{"compound": "tetragonal ZrTiAg", "space_group": "I4mm", "system": "uniaxial strain ε = -2% along [100]", "method": "r2SCAN", "remark": "without LO-TO splitting", "highest phonon wavenumber at q = 0 (without LO–TO splitting) [cm^-1]": 248}
{"compound": "orthorhombic Zr2PtAl3", "space_group": "Cmmm", "method": "r2SCAN", "remark": "without LO-TO splitting", "highest phonon wavenumber at q = 0 (without LO–TO splitting) [cm^-1]": 320}
{"compound": "Mg2Si", "space_group": "Fm-3m", "system": "+1% biaxial strain in the (111) plane", "method": "HSE06", "computed minimum direct band gap [eV]": 2.434, "lab value": "unstrained Mg2Si (fluorite, Fm-3m): smallest direct gap 2.1 eV (Γ15 to Γ1 transition, from optical spectra)"}
{"compound": "rhombohedral MgSc2Te4", "space_group": "R-3m", "method": "PET-MAD-S 1.6+D3(BJ) (machine-learned potential)", "formation enthalpy [eV per atom]": -1.29}
{"compound": "rhombohedral MgZnSe2", "space_group": "R-3m", "method": "PET-MAD-S 1.6 (machine-learned potential)", "remark": "without LO-TO splitting", "highest phonon wavenumber at q = 0 (without LO–TO splitting) [cm^-1]": 276}
{"compound": "Rb2MgGeO4", "space_group": "I-4", "method": "r²SCAN+D3(BJ)-ATM", "ε(0)": 8.4}
{"compound": "VFeCoGa", "space_group": "F-43m", "system": "-0.8% biaxial strain in the (001) plane", "method": "PBEsol", "remark": "without LO-TO splitting", "highest phonon wavenumber at q = 0 (without LO–TO splitting) [cm^-1]": 260}
{"compound": "RuW2AlN4", "space_group": "P3m1", "method": "mBEEF", "computed electronic band gap [eV]": 0.00}